First-principles data

## rhombohedral Ti6GeN (space group R-3m)
DFT-r2SCAN results
shear modulus G: 70 GPa
elastic modulus (E): 182 GPa

## rhombohedral AlMg3Ca2 (space group R-3m)
r²SCAN+rVV10 results
shear modulus G: 27 GPa
elastic modulus (E): 64 GPa

## cubic RuNiLiSi (space group F-43m)
DFT-r2SCAN results
shear modulus G: 114 GPa
elastic modulus (E): 286 GPa

## orthorhombic SnMg5Sc6 (space group Cmmm)
DFT-r2SCAN results
shear modulus G: 32 GPa
elastic modulus (E): 80 GPa

## tetragonal MnHg7Cu8Ag8Ge8S32 (space group I-4)
DFT-r2SCAN results
shear modulus G: 22 GPa
elastic modulus (E): 59 GPa

## cubic Cu4PtZr (space group F-43m)
DFT-r2SCAN results
shear modulus G: 76 GPa
elastic modulus (E): 199 GPa

## monoclinic Ga15PdGe4Sb8Te4 (space group Cm)
r²SCAN+rVV10 results
shear modulus G: 28 GPa
elastic modulus (E): 72 GPa

## Sc6Sb5Se (space group C2/m)
DFT-r2SCAN results
shear modulus G: 44 GPa
elastic modulus (E): 110 GPa